{"compound": "CaCuIn2", "space_group": "Cmcm", "system": "P = 1 GPa", "method": "PET-OMat-S (machine-learned potential)", "wavenumber of the lowest-lying optical phonon at the Brillouin zone centre (negative if imaginary) [cm^-1]": 66.20}